Relaxed structures from a DFT study of Fe on Zr's site at the prismatic ⟨a⟩ edge dislocation in Zr (P63/mmc)

They can include metastable forms and reference structures, such as a clean host or a free molecule. Learned potentials proposed many of the starting structures, and made any amorphous part.

The defect in the dipole's cell (FeZr647), relaxed in PBEsol with the first 414 atoms held:
648
Lattice="42.8226 0 0 1.4974 33.2304 0 0 0 10.2462" pbc="T T T"
Zr 25.672 1.623 0.001
Zr 22.397 1.718 0.001
Zr 38.797 1.658 0.001
Zr 19.105 1.843 0.001
Zr 42.098 1.768 0.001
Zr 2.595 1.905 0.001
Zr 5.899 1.98 0.001
Zr 9.207 1.999 0
Zr 12.515 1.992 0
Zr 15.815 1.95 0.001
Zr 27.325 4.314 0.002
Zr 30.59 4.271 0.002
Zr 33.858 4.281 0.002
Zr 37.131 4.336 0.002
Zr 24.057 4.397 0.002
Zr 40.414 4.427 0.001
Zr 20.778 4.509 0.001
Zr 0.894 4.551 0.001
Zr 17.471 4.646 0.001
Zr 4.231 4.682 0.001
Zr 7.544 4.727 0
Zr 10.853 4.735 0
Zr 14.162 4.714 0.001
Zr 28.981 7.032 0.002
Zr 32.212 7.011 0.002
Zr 35.45 7.041 0.002
Zr 25.745 7.098 0.002
Zr 38.702 7.116 0.001
Zr 22.488 7.199 0.002
Zr 41.988 7.227 0.001
Zr 19.185 7.325 0.002
Zr 2.51 7.369 0
Zr 5.886 7.537 -0.001
Zr 15.815 7.493 0.002
Zr 9.193 7.571 0
Zr 12.492 7.559 0
Zr 27.467 9.833 0.002
Zr 30.615 9.784 0.002
Zr 33.768 9.786 0.002
Zr 36.917 9.84 0.002
Zr 24.33 9.92 0.002
Zr 40.05 9.937 0.001
Zr 21.213 10.041 0.002
Zr 43.151 10.082 0
Zr 18.153 10.219 0.001
Zr 3.355 10.304 0
Zr 6.324 10.525 0
Zr 15.158 10.459 0
Zr 9.267 10.57 -0.001
Zr 12.204 10.558 0.001
Zr 22.896 12.801 0.002
Zr 1.659 13.036 0
Zr 19.847 12.976 0.001
Zr 4.687 13.236 0
Zr 16.818 13.181 0.001
Zr 7.727 13.33 0
Zr 10.751 13.344 0
Zr 13.777 13.309 0.001
Zr 21.46 15.733 0.001
Zr 18.414 15.911 0.001
Zr 3.085 15.954 0
Zr 15.351 16.044 0
Zr 6.154 16.076 0
Zr 9.221 16.135 0
Zr 12.281 16.124 0
Zr 19.999 18.65 0.001
Zr 4.565 18.797 0
Zr 16.923 18.771 0
Zr 7.654 18.88 0
Zr 10.747 18.906 0
Zr 13.839 18.861 0
Zr 18.519 21.497 0
Zr 6.061 21.604 0
Zr 12.302 21.647 0
Zr 15.416 21.59 0
Zr 9.18 21.653 0
Zr 20.145 24.205 0
Zr 4.434 24.31 0.001
Zr 17.028 24.303 0
Zr 7.579 24.374 0
Zr 10.735 24.395 0
Zr 13.888 24.37 0
Zr 18.805 26.991 0
Zr 5.873 27.066 0.001
Zr 9.109 27.109 0
Zr 12.341 27.111 0
Zr 15.57 27.069 0
Zr 20.538 29.638 0
Zr 4.163 29.723 0.001
Zr 17.263 29.738 0
Zr 7.441 29.791 0
Zr 10.717 29.817 0
Zr 13.992 29.8 0
Zr 22.217 32.285 0.001
Zr 2.478 32.367 0.001
Zr 18.929 32.405 0.001
Zr 5.774 32.464 0.001
Zr 9.064 32.509 0
Zr 12.359 32.514 0
Zr 15.648 32.483 0.001
Zr 24.01 0.812 2.562
Zr 20.722 0.927 2.562
Zr 40.465 0.885 2.563
Zr 0.959 1.019 2.562
Zr 17.437 1.04 2.562
Zr 4.252 1.104 2.562
Zr 7.548 1.144 2.562
Zr 10.858 1.146 2.562
Zr 14.158 1.115 2.562
Zr 28.945 3.427 2.563
Zr 32.221 3.416 2.563
Zr 35.497 3.45 2.563
Zr 25.674 3.481 2.563
Zr 38.778 3.525 2.563
Zr 22.4 3.577 2.563
Zr 42.074 3.641 2.563
Zr 19.111 3.702 2.562
Zr 2.565 3.772 2.562
Zr 5.868 3.815 2.562
Zr 9.192 3.811 2.562
Zr 12.52 3.81 2.562
Zr 15.829 3.793 2.562
Zr 30.59 6.118 2.563
Zr 33.822 6.127 2.563
Zr 24.126 6.227 2.563
Zr 27.36 6.154 2.563
Zr 37.06 6.177 2.563
Zr 20.871 6.325 2.563
Zr 40.314 6.259 2.563
Zr 0.78 6.364 2.562
Zr 4.149 6.444 2.561
Zr 7.514 6.436 2.561
Zr 10.855 6.436 2.562
Zr 14.204 6.439 2.563
Zr 17.565 6.43 2.563
Zr 32.183 8.837 2.564
Zr 25.886 8.916 2.563
Zr 29.029 8.854 2.564
Zr 35.339 8.866 2.564
Zr 38.481 8.937 2.563
Zr 22.765 9.011 2.563
Zr 41.598 9.038 2.562
Zr 19.672 9.122 2.563
Zr 1.852 9.156 2.561
Zr 7.788 9.242 2.561
Zr 10.742 9.245 2.56
Zr 13.693 9.245 2.559
Zr 4.849 9.253 2.56
Zr 16.643 9.253 2.563
Zr 27.494 11.63 2.563
Zr 24.39 11.719 2.563
Zr 39.957 11.738 2.563
Zr 21.299 11.835 2.563
Zr 43.042 11.869 2.562
Zr 3.256 12.031 2.561
Zr 18.245 11.991 2.562
Zr 6.252 12.135 2.561
Zr 9.245 12.12 2.561
Zr 12.247 12.128 2.562
Zr 15.234 12.129 2.562
Zr 22.905 14.56 2.562
Zr 19.847 14.716 2.562
Zr 1.649 14.751 2.562
Zr 4.686 14.91 2.562
Zr 16.806 14.877 2.562
Zr 7.721 14.977 2.562
Zr 10.741 14.984 2.562
Zr 13.764 14.97 2.562
Zr 21.44 17.472 2.562
Zr 18.396 17.64 2.562
Zr 3.083 17.668 2.562
Zr 6.146 17.778 2.561
Zr 9.209 17.829 2.561
Zr 12.265 17.821 2.561
Zr 15.333 17.754 2.562
Zr 20.008 20.408 2.561
Zr 16.929 20.532 2.562
Zr 4.534 20.555 2.562
Zr 7.631 20.631 2.562
Zr 13.832 20.615 2.561
Zr 10.731 20.654 2.562
Zr 18.584 23.295 2.561
Zr 6 23.404 2.562
Zr 12.303 23.443 2.561
Zr 15.45 23.387 2.561
Zr 9.15 23.45 2.561
Zr 20.449 26.014 2.561
Zr 4.234 26.131 2.562
Zr 17.187 26.119 2.561
Zr 7.483 26.199 2.562
Zr 10.718 26.221 2.562
Zr 13.95 26.192 2.561
Zr 22.161 28.705 2.562
Zr 2.528 28.824 2.562
Zr 18.88 28.819 2.561
Zr 5.808 28.908 2.562
Zr 15.611 28.906 2.561
Zr 9.079 28.956 2.562
Zr 12.346 28.957 2.561
Zr 23.836 31.37 2.562
Zr 20.542 31.496 2.562
Zr 43.67 31.486 2.562
Zr 4.143 31.59 2.562
Zr 17.265 31.596 2.562
Zr 7.425 31.656 2.562
Zr 10.708 31.683 2.562
Zr 13.991 31.662 2.562
Zr 25.672 1.623 5.125
Zr 22.397 1.718 5.124
Zr 38.797 1.658 5.125
Zr 19.105 1.843 5.124
Zr 42.098 1.768 5.124
Zr 2.595 1.905 5.124
Zr 5.899 1.98 5.124
Zr 9.207 1.999 5.123
Zr 12.515 1.992 5.123
Zr 15.815 1.95 5.124
Zr 27.325 4.314 5.125
Zr 30.59 4.271 5.125
Zr 33.857 4.28 5.125
Zr 37.131 4.336 5.125
Zr 24.057 4.397 5.125
Zr 40.414 4.427 5.124
Zr 20.778 4.509 5.124
Zr 0.894 4.551 5.124
Zr 17.471 4.646 5.124
Zr 4.231 4.682 5.124
Zr 7.544 4.728 5.123
Zr 10.853 4.735 5.123
Zr 14.162 4.714 5.124
Zr 28.981 7.032 5.125
Zr 32.212 7.011 5.125
Zr 35.45 7.041 5.125
Zr 25.745 7.098 5.125
Zr 38.702 7.116 5.125
Zr 22.489 7.199 5.125
Zr 41.988 7.227 5.124
Zr 19.185 7.325 5.125
Zr 2.51 7.369 5.123
Zr 5.886 7.537 5.122
Zr 15.815 7.493 5.125
Zr 9.193 7.571 5.123
Zr 12.492 7.559 5.123
Zr 27.467 9.833 5.125
Zr 30.615 9.784 5.125
Zr 33.768 9.786 5.125
Zr 36.917 9.84 5.125
Zr 24.33 9.92 5.125
Zr 40.05 9.937 5.124
Zr 21.213 10.041 5.125
Zr 43.151 10.082 5.123
Zr 18.153 10.219 5.124
Zr 3.355 10.304 5.123
Zr 6.324 10.525 5.123
Zr 15.158 10.459 5.123
Zr 9.267 10.57 5.123
Zr 12.204 10.558 5.124
Zr 22.896 12.801 5.125
Zr 1.659 13.036 5.123
Zr 19.847 12.975 5.125
Zr 4.687 13.236 5.123
Zr 16.818 13.181 5.124
Zr 7.727 13.33 5.123
Zr 10.75 13.344 5.123
Zr 13.776 13.309 5.124
Zr 21.46 15.733 5.124
Zr 18.414 15.911 5.124
Zr 3.085 15.954 5.123
Zr 15.351 16.044 5.124
Zr 6.154 16.076 5.123
Zr 9.221 16.135 5.123
Zr 12.281 16.124 5.123
Zr 19.999 18.65 5.124
Zr 4.565 18.797 5.123
Zr 16.923 18.771 5.124
Zr 7.654 18.88 5.123
Zr 10.747 18.906 5.123
Zr 13.839 18.861 5.123
Zr 18.519 21.497 5.123
Zr 6.061 21.604 5.123
Zr 12.302 21.647 5.123
Zr 15.416 21.59 5.123
Zr 9.18 21.653 5.123
Zr 20.145 24.205 5.123
Zr 4.434 24.31 5.124
Zr 17.028 24.303 5.123
Zr 7.579 24.374 5.123
Zr 10.735 24.395 5.123
Zr 13.888 24.37 5.123
Zr 18.805 26.991 5.123
Zr 5.873 27.066 5.124
Zr 9.109 27.109 5.123
Zr 12.341 27.111 5.123
Zr 15.57 27.069 5.123
Zr 20.538 29.638 5.123
Zr 4.163 29.723 5.124
Zr 17.263 29.738 5.123
Zr 7.441 29.791 5.123
Zr 10.717 29.817 5.123
Zr 13.992 29.8 5.123
Zr 22.217 32.285 5.124
Zr 2.478 32.367 5.124
Zr 18.929 32.405 5.124
Zr 5.774 32.464 5.124
Zr 9.064 32.509 5.124
Zr 12.359 32.514 5.123
Zr 15.648 32.483 5.124
Zr 24.01 0.812 7.685
Zr 20.722 0.927 7.685
Zr 40.465 0.885 7.686
Zr 0.959 1.019 7.685
Zr 17.437 1.04 7.685
Zr 4.252 1.104 7.685
Zr 7.547 1.144 7.685
Zr 10.857 1.146 7.685
Zr 14.158 1.115 7.685
Zr 28.945 3.427 7.686
Zr 32.221 3.416 7.686
Zr 35.497 3.45 7.686
Zr 25.674 3.481 7.686
Zr 38.778 3.526 7.686
Zr 22.4 3.577 7.686
Zr 42.074 3.641 7.686
Zr 19.111 3.702 7.685
Zr 2.565 3.772 7.686
Zr 5.868 3.815 7.685
Zr 9.192 3.811 7.685
Zr 12.52 3.81 7.685
Zr 15.829 3.793 7.685
Zr 30.59 6.118 7.686
Zr 33.822 6.127 7.686
Zr 24.126 6.227 7.686
Zr 27.36 6.154 7.686
Zr 37.06 6.177 7.686
Zr 20.871 6.325 7.686
Zr 40.314 6.259 7.686
Zr 0.78 6.364 7.685
Zr 4.149 6.444 7.684
Zr 7.513 6.436 7.684
Zr 10.855 6.436 7.685
Zr 14.203 6.439 7.686
Zr 17.565 6.43 7.686
Zr 32.183 8.837 7.687
Zr 25.886 8.916 7.686
Zr 29.029 8.854 7.687
Zr 35.339 8.866 7.687
Zr 38.481 8.937 7.686
Zr 22.765 9.011 7.686
Zr 41.598 9.038 7.685
Zr 19.672 9.122 7.686
Zr 1.852 9.156 7.684
Zr 7.788 9.242 7.684
Zr 10.742 9.245 7.683
Zr 13.693 9.245 7.682
Zr 4.849 9.253 7.683
Zr 16.643 9.253 7.686
Zr 27.495 11.63 7.686
Zr 24.39 11.719 7.686
Zr 39.957 11.738 7.686
Zr 21.299 11.835 7.686
Zr 43.042 11.869 7.685
Zr 3.256 12.031 7.684
Zr 18.245 11.991 7.685
Zr 6.252 12.135 7.684
Zr 9.245 12.12 7.684
Zr 12.247 12.129 7.685
Zr 15.234 12.129 7.685
Zr 22.905 14.56 7.686
Zr 19.847 14.716 7.685
Zr 1.649 14.751 7.685
Zr 4.686 14.91 7.685
Zr 16.806 14.877 7.685
Zr 7.721 14.977 7.685
Zr 10.741 14.984 7.685
Zr 13.764 14.969 7.685
Zr 21.44 17.472 7.685
Zr 18.396 17.64 7.685
Zr 3.083 17.668 7.685
Zr 6.146 17.778 7.684
Zr 9.209 17.829 7.684
Zr 12.265 17.821 7.684
Zr 15.333 17.754 7.685
Zr 20.008 20.408 7.684
Zr 16.929 20.532 7.684
Zr 4.534 20.555 7.685
Zr 7.631 20.631 7.685
Zr 13.832 20.615 7.684
Zr 10.731 20.654 7.685
Zr 18.584 23.295 7.684
Zr 6 23.404 7.685
Zr 12.303 23.443 7.684
Zr 15.45 23.387 7.684
Zr 9.15 23.45 7.684
Zr 20.449 26.014 7.684
Zr 4.234 26.131 7.685
Zr 17.187 26.119 7.684
Zr 7.483 26.199 7.685
Zr 10.719 26.221 7.684
Zr 13.95 26.192 7.684
Zr 22.161 28.705 7.685
Zr 2.528 28.824 7.685
Zr 18.88 28.819 7.685
Zr 5.808 28.908 7.685
Zr 15.611 28.906 7.684
Zr 9.079 28.956 7.684
Zr 12.346 28.957 7.685
Zr 23.836 31.37 7.685
Zr 20.542 31.496 7.685
Zr 43.67 31.486 7.686
Zr 4.143 31.59 7.685
Zr 17.265 31.596 7.685
Zr 7.425 31.656 7.685
Zr 10.708 31.683 7.685
Zr 13.991 31.662 7.685
Zr 28.947 1.56 0.003
Zr 35.511 1.581 0.003
Zr 29.074 12.609 0.001
Zr 32.176 12.567 0.001
Zr 35.28 12.6 0.001
Zr 25.978 12.688 0.001
Zr 38.375 12.695 0.002
Zr 41.446 12.833 0.001
Zr 27.573 15.471 0.003
Zr 24.505 15.574 0.003
Zr 39.815 15.594 0.004
Zr 42.861 15.773 0.004
Zr 29.152 18.246 0.019
Zr 26.097 18.337 0.001
Zr 38.203 18.337 0.026
Zr 30.675 21.056 0.014
Zr 36.618 21.059 0.004
Zr 21.609 21.377 0.002
Zr 42.678 21.39 0.004
Zr 2.951 21.514 0.003
Zr 26.331 23.962 0.022
Zr 23.27 24.09 0.002
Zr 40.994 24.096 0.017
Zr 25.351 26.779 0.006
Zr 32.081 26.758 0.021
Zr 35.398 26.762 0.032
Zr 22.057 26.884 0.003
Zr 42.163 26.878 0.015
Zr 2.623 26.984 0.003
Zr 30.417 29.386 0.016
Zr 37.066 29.386 0.014
Zr 23.819 29.512 0
Zr 43.694 29.611 0.002
Zr 28.784 32.094 0.003
Zr 32.08 32.074 -0.001
Zr 35.389 32.082 0.001
Zr 38.678 32.126 0.001
Zr 25.5 32.178 0.001
Zr 41.98 32.231 0.002
Zr 29.298 23.949 0.089
Zr 37.964 23.948 0.094
Zr 33.652 21.295 0.322
Zr 27.294 0.736 2.563
Zr 30.588 0.712 2.562
Zr 33.87 0.722 2.563
Zr 37.163 0.775 2.563
Zr 30.606 11.58 2.563
Zr 33.733 11.58 2.563
Zr 36.854 11.64 2.563
Zr 32.16 14.313 2.563
Zr 29.069 14.366 2.563
Zr 35.256 14.35 2.563
Zr 25.986 14.457 2.563
Zr 38.342 14.457 2.563
Zr 41.416 14.59 2.563
Zr 30.637 17.088 2.563
Zr 33.686 17.065 2.563
Zr 27.564 17.205 2.562
Zr 36.742 17.163 2.563
Zr 24.497 17.321 2.562
Zr 39.814 17.336 2.563
Zr 42.856 17.513 2.562
Zr 32.126 19.818 2.563
Zr 35.21 19.849 2.563
Zr 29.165 19.976 2.562
Zr 26.126 20.063 2.562
Zr 38.181 20.111 2.563
Zr 23.079 20.24 2.561
Zr 41.199 20.252 2.563
Zr 1.441 20.433 2.562
Zr 31.227 22.727 2.563
Zr 27.91 22.757 2.561
Fe 33.667 22.821 2.562
Zr 36.099 22.779 2.562
Zr 39.426 22.935 2.563
Zr 24.824 22.987 2.561
Zr 21.725 23.17 2.561
Zr 42.527 23.182 2.563
Zr 2.841 23.318 2.562
Zr 33.699 25.398 2.563
Zr 27.12 25.732 2.561
Zr 30.362 25.759 2.562
Zr 37.105 25.799 2.563
Zr 23.747 25.885 2.561
Zr 40.403 25.882 2.563
Zr 43.775 26.022 2.562
Zr 28.754 28.528 2.562
Zr 32.136 28.472 2.563
Zr 35.344 28.494 2.563
Zr 25.46 28.578 2.562
Zr 38.731 28.569 2.562
Zr 42.051 28.713 2.563
Zr 30.44 31.23 2.563
Zr 33.731 31.216 2.563
Zr 27.123 31.275 2.562
Zr 37.029 31.251 2.563
Zr 40.346 31.347 2.562
Zr 33.652 21.296 4.804
Zr 29.299 23.948 5.034
Zr 37.965 23.949 5.035
Zr 32.229 1.545 5.129
Zr 28.947 1.559 5.123
Zr 35.511 1.58 5.123
Zr 29.074 12.608 5.125
Zr 32.176 12.567 5.125
Zr 35.28 12.6 5.125
Zr 25.979 12.688 5.125
Zr 38.375 12.695 5.125
Zr 41.447 12.833 5.124
Zr 30.642 15.397 5.13
Zr 33.695 15.378 5.129
Zr 27.573 15.472 5.123
Zr 36.755 15.46 5.129
Zr 24.504 15.574 5.122
Zr 39.815 15.593 5.122
Zr 42.861 15.773 5.121
Zr 29.152 18.245 5.106
Zr 32.181 18.211 5.132
Zr 35.159 18.225 5.13
Zr 26.097 18.337 5.124
Zr 38.203 18.337 5.1
Zr 23.054 18.494 5.127
Zr 41.249 18.509 5.129
Zr 1.486 18.679 5.128
Zr 27.687 21.079 5.141
Zr 30.675 21.056 5.112
Zr 36.618 21.059 5.122
Zr 24.666 21.223 5.126
Zr 21.609 21.376 5.122
Zr 42.678 21.39 5.122
Zr 2.951 21.514 5.122
Zr 26.332 23.962 5.101
Zr 23.27 24.091 5.121
Zr 40.995 24.096 5.11
Zr 1.286 24.211 5.127
Zr 25.351 26.779 5.118
Zr 28.697 26.767 5.134
Zr 32.081 26.758 5.104
Zr 35.398 26.761 5.094
Zr 38.816 26.767 5.145
Zr 22.057 26.884 5.12
Zr 42.163 26.879 5.11
Zr 2.623 26.984 5.121
Zr 27.096 29.425 5.126
Zr 30.417 29.386 5.109
Zr 33.744 29.406 5.147
Zr 37.066 29.386 5.111
Zr 23.819 29.512 5.124
Zr 40.378 29.472 5.128
Zr 43.694 29.611 5.123
Zr 28.784 32.094 5.123
Zr 32.08 32.074 5.126
Zr 35.389 32.082 5.124
Zr 38.678 32.126 5.125
Zr 25.5 32.178 5.124
Zr 41.981 32.231 5.124
Zr 39.623 21.221 5.16
Zr 32.174 23.976 5.223
Zr 35.101 23.988 5.253
Zr 27.293 0.733 7.686
Zr 30.575 0.709 7.686
Zr 33.882 0.72 7.686
Zr 37.163 0.775 7.686
Zr 30.608 11.58 7.686
Zr 33.733 11.581 7.686
Zr 36.853 11.639 7.686
Zr 32.154 14.314 7.686
Zr 29.062 14.37 7.686
Zr 35.263 14.352 7.686
Zr 25.982 14.456 7.685
Zr 38.349 14.458 7.686
Zr 41.42 14.587 7.686
Zr 30.623 17.117 7.686
Zr 33.686 17.103 7.686
Zr 27.567 17.192 7.686
Zr 36.755 17.185 7.686
Zr 24.497 17.31 7.685
Zr 39.805 17.315 7.686
Zr 42.857 17.498 7.685
Zr 29.169 19.915 7.685
Zr 32.209 19.888 7.686
Zr 35.119 19.895 7.686
Zr 38.175 20.007 7.686
Zr 26.103 20.054 7.685
Zr 23.068 20.25 7.684
Zr 41.231 20.255 7.686
Zr 1.448 20.445 7.686
Zr 30.694 22.633 7.686
Zr 33.639 22.613 7.686
Zr 36.599 22.679 7.685
Zr 27.802 22.808 7.685
Zr 24.813 23.014 7.684
Zr 39.479 23.062 7.687
Zr 21.72 23.17 7.684
Zr 42.531 23.19 7.687
Zr 2.849 23.316 7.686
Zr 30.413 25.636 7.685
Zr 27.073 25.743 7.685
Zr 33.724 25.685 7.686
Zr 37.041 25.661 7.686
Zr 23.73 25.896 7.684
Zr 40.509 25.914 7.685
Zr 43.789 26.037 7.685
Zr 28.764 28.505 7.685
Zr 32.051 28.475 7.686
Zr 35.42 28.484 7.686
Zr 25.458 28.569 7.685
Zr 38.719 28.564 7.686
Zr 42.06 28.706 7.686
Zr 30.423 31.214 7.686
Zr 33.734 31.235 7.686
Zr 37.039 31.238 7.686
Zr 27.123 31.272 7.686
Zr 40.35 31.349 7.686
Zr 32.175 23.976 10.15
Zr 35.102 23.988 10.119
Zr 32.23 1.546 10.244
Zr 30.641 15.397 10.242
Zr 33.695 15.378 10.243
Zr 36.755 15.46 10.243
Zr 32.18 18.21 10.24
Zr 35.159 18.226 10.243
Zr 23.054 18.494 10.244
Zr 41.249 18.509 10.243
Zr 1.486 18.678 10.243
Zr 27.687 21.078 10.229
Zr 24.666 21.223 10.243
Zr 39.624 21.221 10.212
Zr 1.286 24.212 10.245
Zr 28.698 26.767 10.236
Zr 38.816 26.767 10.227
Zr 27.097 29.426 10.245
Zr 33.744 29.406 10.225
Zr 40.377 29.472 10.244
